DFT results

PdAu5Ni4 (space group Cmmm) was studied in r2SCAN+rVV10, where its mean density of states in a window of roughly ±0.2 eV centred on EF equals 0.943 states/eV per atom, its spin polarization P close to the Fermi level equals -66.90 % and its maximum site-projected spin moment equals 0.702 Bohr magnetons.
Within r2SCAN+D3(BJ), NiSe2 (space group R-3m) is found to have a mean density of states in a window of roughly ±0.2 eV centred on EF of 0.512 states/eV per atom and a Fermi-surface average of vF of 3.876 10⁵ m/s.
Within HSE03+SOC, La3AuN3 (space group P4/mmm) (+0.75% uniaxial strain along [100]) is found to have a mean density of states in a window of roughly ±0.2 eV centred on EF of 0.232 states/eV per atom, a strain energy of 0.517 meV per atom and an axial stress under uniaxial loading (tensile positive) of 1.223 GPa.
TiW4 (space group I4/m) was studied in r²SCAN, where its mean density of states in a window of roughly ±0.2 eV centred on EF equals 0.557 states/eV per atom, its G_VRH equals 112.1 GPa, its VRH Young's modulus equals 295.0 GPa, its elastic modulus C11 equals 416.6 GPa, its elastic modulus C12 equals 209.1 GPa and its elastic modulus C13 equals 172.2 GPa.
Within MS1, Sc4AsTe4 (space group I4/m) is found to have a mean density of states in a window of roughly ±0.2 eV centred on EF of 0.369 states/eV per atom.
Within OFR2, CdPbPSb (space group I2_12_12_1) is found to have a mean density of states in a window of roughly ±0.2 eV centred on EF of 0.095 states/eV per atom.
Mn3Cu (space group Pmmn) (-1.5% uniaxial strain along [001]) was studied in GGA-PBEsol (remark: doubtful), where its mean density of states in a window of roughly ±0.2 eV centred on EF equals 1.058 states/eV per atom, its spin polarization P close to the Fermi level equals 14.39 %, its maximum site-projected spin moment equals 1.043 Bohr magnetons, its strain energy equals 5.368 meV per atom and its axial stress under uniaxial loading (tensile positive) equals -6.555 GPa.
Mn2NiMoO6 (space group R3) was studied in optB88-vdW (remark: doubtful), where its mean density of states in a window of roughly ±0.2 eV centred on EF equals 0.517 states/eV per atom, its spin polarization P close to the Fermi level equals -47.51 % and its maximum site-projected spin moment equals 3.857 Bohr magnetons.
ZrHg2Sb (space group I-4m2) was studied in HSE, where its mean density of states in a window of roughly ±0.2 eV centred on EF equals 0.389 states/eV per atom and its Fermi-surface average of vF equals 5.700 10⁵ m/s.
TaZn7 (space group Fm-3m) (+3% uniaxial strain along [111]) was studied in OFR2, where its mean density of states in a window of roughly ±0.2 eV centred on EF equals 0.280 states/eV per atom and its axial stress under uniaxial loading (tensile positive) equals 4.266 GPa.
Ba3Al2In4 (space group C2/m) was studied in r²SCAN, where its mean density of states in a window of roughly ±0.2 eV centred on EF equals 0.462 states/eV per atom, its G_VRH equals 21.73 GPa, its VRH Young's modulus equals 53.95 GPa, its Poisson's ratio (Voigt–Reuss–Hill average) equals 0.241, its aggregate compressional wave velocity VP equals 3.483 km s⁻¹ and its transverse acoustic velocity vT in polycrystalline form equals 2.034 km s⁻¹.
Within r2SCAN+rVV10, TiPdAu (space group I4mm) (-3% uniaxial strain along [110]) is found to have a mean density of states in a window of roughly ±0.2 eV centred on EF of 0.450 states/eV per atom and a Fermi-surface average of vF of 4.185 10⁵ m/s.
LiYCu4 (space group F-43m) was studied in r²SCAN, where its mean density of states in a window of roughly ±0.2 eV centred on EF equals 0.619 states/eV per atom.
Mo5Pd (space group P4/mmm) (on the lattice of Ta5Pd) was studied in DFT-LDA, where its mean density of states in a window of roughly ±0.2 eV centred on EF equals 1.227 states/eV per atom.
Within GGA-PBEsol, YCuSi (space group P4/nmm) is found to have a mean density of states in a window of roughly ±0.2 eV centred on EF of 0.387 states/eV per atom.
Zr2PbP (space group P6_3/mmc) (-1.5% biaxial strain in the (10-10) plane) was studied in HSE (remark: doubtful: the average over energy may be far from the value at the Fermi level itself, and can even change the other way), where its mean density of states in a window of roughly ±0.2 eV centred on EF equals 0.549 states/eV per atom.
Within HISS, infinite-layer LaNiO2 (+1.6% uniaxial strain along [001]) is found to have a mean density of states in a window of roughly ±0.2 eV centred on EF of 0.046 states/eV per atom, a spin polarization P close to the Fermi level of 73.57 %, a maximum site-projected spin moment of 1.002 Bohr magnetons, a strain energy of 2.719 meV per atom and an axial stress under uniaxial loading (tensile positive) of 4.090 GPa.
Within GGA-PBEsol, W3Si2 (space group P4/mbm) (+1% biaxial strain in the (001) plane) is found to have a mean density of states in a window of roughly ±0.2 eV centred on EF of 0.515 states/eV per atom, a strain energy of 2.652 meV per atom and a mean biaxial stress (tension positive) of 2.825 GPa.
Cs2KTiF6 (space group Fm-3m) was studied in DFT-LDA, where its mean density of states in a window of roughly ±0.2 eV centred on EF equals 0.819 states/eV per atom, its spin polarization P close to the Fermi level equals 100 % and its maximum site-projected spin moment equals 0.695 Bohr magnetons.
Within rev-vdW-DF2, TiCo (space group Pm-3m) (-2% biaxial strain in the (110) plane) is found to have a mean density of states in a window of roughly ±0.2 eV centred on EF of 1.240 states/eV per atom, a Fermi-surface average of vF of 3.220 10⁵ m/s, a spin polarization P close to the Fermi level of 2.77 % and a maximum site-projected spin moment of 0.540 Bohr magnetons.
Within sX-LDA, Pt2In (space group I4/mmm) (at 15 GPa) is found to have a mean density of states in a window of roughly ±0.2 eV centred on EF of 0.284 states/eV per atom and a Fermi-surface average of vF of 10.14 10⁵ m/s.
Within r2SCAN+rVV10+SOC, Mo2IrAg2Pt3 (space group Pmm2) (-3% uniaxial strain along [001]) is found to have a mean density of states in a window of roughly ±0.2 eV centred on EF of 0.837 states/eV per atom.
Within r²SCAN, TiSnTaS6 (space group R3) (+1.6% biaxial strain in the (0001) plane, other dimensions held) is found to have a mean density of states in a window of roughly ±0.2 eV centred on EF of 0.204 states/eV per atom.
MnAg5 (space group Amm2) was studied in GGA-PBEsol (remark: not the ground state), where its mean density of states in a window of roughly ±0.2 eV centred on EF equals 0.417 states/eV per atom, its spin polarization P close to the Fermi level equals -26.57 % and its maximum site-projected spin moment equals 4.011 Bohr magnetons.
Within DFT-LDA, Nb4CrCuB4 (space group P4/m) is found to have a mean density of states in a window of roughly ±0.2 eV centred on EF of 0.238 states/eV per atom.
Within AM05, BaAl2NbO6 (space group I-42m) is found to have a mean density of states in a window of roughly ±0.2 eV centred on EF of 0.585 states/eV per atom.
Within HSE, Y2Co4Si3P (space group P4mm) (spins alternating (100) planes) (remark: doubtful: a missing or small moment may come from starting with too little spin, or none) is found to have a mean density of states in a window of roughly ±0.2 eV centred on EF of 0.237 states/eV per atom and a maximum site-projected spin moment of 0.004 Bohr magnetons.
RuPdSi (space group P4/nmm) (on the lattice of CoPdSi) was studied in GGA-PBEsol, where its mean density of states in a window of roughly ±0.2 eV centred on EF equals 0.918 states/eV per atom.
Within BLYP, Sr2Cu3O5 (space group Cmmm) (+1% biaxial strain in the (010) plane) is found to have a mean density of states in a window of roughly ±0.2 eV centred on EF of 0.318 states/eV per atom.
HfV2C2 (space group R-3m) was studied in optB88-vdW, where its mean density of states in a window of roughly ±0.2 eV centred on EF equals 0.449 states/eV per atom.
Sc6C (space group P-31m) was studied in MS0, where its mean density of states in a window of roughly ±0.2 eV centred on EF equals 1.540 states/eV per atom.
GaSb2Se (space group R3m) (+5.4% shear strain between [0001] and [11-20]) was studied in vdW-DF-cx, where its mean density of states in a window of roughly ±0.2 eV centred on EF equals 0.398 states/eV per atom, its Fermi-surface average of vF equals 6.798 10⁵ m/s, its strain energy equals 1.312 meV per atom and its shear stress component equals 0.540 GPa.